Simulation summary

When CHOH* dissociation to COH* + H* on the NiAl(110) surface exposing both Al and Ni is calculated with harmonic transition-state theory on rev-vdW-DF2 (remark: this method missed its lab check on barriers), the log10 of the forward rate constant in s⁻¹ (200 °C) is 7.0, the log10 of the forward rate constant in s⁻¹ (300 °C) is 8.2, the log10 of the forward rate constant in s⁻¹ (400 °C) is 9.1 and the log10 of the backward rate constant in s⁻¹ (300 °C, per site at unit coverages) is 6.3.

We ran HSE06 on r2SCAN geometries on a Ga atom (bonded to 4 O; 3.04 Å from the defect) at interstitial H (charge -1; as a hydroxyl; nearest metals Zn at 2.5 Å, In at 2.5 Å, Zn at 2.6 Å, Zn at 2.6 Å and In at 2.7 Å) in non-crystalline In–Ga–Zn oxide with [In]:[Ga]:[Zn] = 1:1:4 (remark: such values missed their lab check; a learned potential made the glass; it may ionize in a larger cell; metals trap two of the electrons, and in HSE06 such forms are almost never as stable as charge +1; includes a lasting rearrangement of the glass) and found that its quadrupole coupling C_Q of ⁷¹Ga is 14.1 MHz.